a T-phase SnS2 homobilayer with parallel AA stacking (stacking order: bottom → top, anions: uppercase) was studied in LDA (remark: not checked against measurements), where its interlayer spacing d (between the facing atomic planes) equals 2.749 Å, its interlayer shear frequency ω_S in the rigid-layer model equals 24.1 cm-1 and its out-of-plane rigid-layer mode frequency equals 33.4 cm-1. bilayer PtS2 stacked AbC AcB with one layer rotated in plane by 180° (P_⊥ = 4 GPa, sites bottom → top, anions uppercase) was studied in optB86b-vdW (remark: not checked against measurements; sensitive to the choice of valence shells), where its interlayer spacing d (between the facing atomic planes) equals 2.454 Å. a bilayer of α-In2Se3-type Ga2S3 (fourfold side up) on α-In2Se3-type Ga2S3 (fourfold side down) in AbBcA BcAaB stacking (stacking order: bottom → top, anions: uppercase) was studied in optB86b-vdW (remark: not checked against measurements; sensitive to the choice of valence shells), where its interlayer spacing d (between the facing atomic planes) equals 3.035 Å. bilayer α-In2Se3 with oppositely polarized layers (tetrahedral sides outward) in AbBcA BaCcB registry (P_⊥ = 4 GPa, sites bottom → top, anions uppercase) was studied in optB86b-vdW (remark: not checked against measurements; a layer's own planes slip at some shifts, so it may keep its form only by symmetry; sensitive to the choice of valence shells), where its interlayer spacing d (between the facing atomic planes) equals 2.490 Å. a parallel bilayer of WS2 in AbA BcB stacking (at -4% biaxial strain, sites lettered from the bottom, anions in capitals) was studied in LDA (remark: not checked against measurements), where its interlayer spacing d (between the facing atomic planes) equals 3.005 Å, its out-of-plane potential difference (top minus bottom, in vacuum) equals -59.5 mV, its interlayer shear frequency ω_S in the rigid-layer model equals 18.5 cm-1, its out-of-plane rigid-layer mode frequency equals 27.8 cm-1, its valence band splitting at the K point (top two bands) equals 68 meV and its difference in mean electrostatic potential at the atomic sites (upper layer minus lower) equals -56.3 mV. a bilayer of MoSSe (S-Mo-Se from the bottom) on MoSe2 in AbA BcB stacking (sites lettered from the bottom, anions in capitals, strained to a common lattice) was studied in LDA (remark: not checked against measurements), where its interlayer spacing d (between the facing atomic planes) equals 2.904 Å, its out-of-plane potential difference (top minus bottom, in vacuum) equals 490.5 mV, its interlayer shear frequency ω_S in the rigid-layer model equals 23.4 cm-1 and its out-of-plane rigid-layer mode frequency equals 33.4 cm-1. Within r²SCAN+rVV10, an antiparallel bilayer of ZrSe2 in AbC AcB stacking (at -2% biaxial strain, sites lettered from the bottom, anions in capitals) (remark: not checked against measurements) is found to have an interlayer spacing d (between the facing atomic planes) of 3.163 Å, an out-of-plane potential difference (top minus bottom, in vacuum) of 77.9 mV, an interlayer shear frequency ω_S in the rigid-layer model of 13.3 cm-1, an out-of-plane rigid-layer mode frequency of 31.0 cm-1, a difference in mean electrostatic potential at the atomic sites (upper layer minus lower) of 66.4 mV and an electron transfer between the layers (positive when the upper layer gains electrons) of -1.85 ×10¹² cm⁻². bilayer HfSe2 stacked AbC AcB with one layer rotated in plane by 180° (biaxial strain of +4%, stacking sequence read from the bottom up, capital letters denote anions) was studied in LDA (remark: not checked against measurements), where its interlayer spacing d (between the facing atomic planes) equals 2.987 Å, its out-of-plane potential difference (top minus bottom, in vacuum) equals 63.3 mV, its interlayer shear frequency ω_S in the rigid-layer model equals 11.7 cm-1, its out-of-plane rigid-layer mode frequency equals 28.0 cm-1 and its difference in mean electrostatic potential at the atomic sites (upper layer minus lower) equals 50.4 mV. Within r²SCAN+rVV10, an Ab Bc-stacked BN bilayer at 0° twist (stacking order: bottom → top, anions: uppercase) is found to have an interlayer spacing d (between the facing atomic planes) of 3.292 Å, an out-of-plane potential difference (top minus bottom, in vacuum) of 115.1 mV, an interlayer shear frequency ω_S in the rigid-layer model of 36.3 cm-1 and an out-of-plane rigid-layer mode frequency of 87.6 cm-1. Within optB86b-vdW, an antiparallel bilayer of SnSe2 in AbC AcB stacking (at -4% biaxial strain, sites lettered from the bottom, anions in capitals) (remark: not checked against measurements; sensitive to the choice of valence shells) is found to have an interlayer spacing d (between the facing atomic planes) of 3.043 Å. a bilayer of WSSe (S-W-Se from the bottom) in AbA BaB stacking (stacking order: bottom → top, anions: uppercase) was studied in r²SCAN+rVV10, where its interlayer spacing d (between the facing atomic planes) equals 3.202 Å, its interlayer shear frequency ω_S in the rigid-layer model equals 15.8 cm-1 and its out-of-plane rigid-layer mode frequency equals 27.8 cm-1.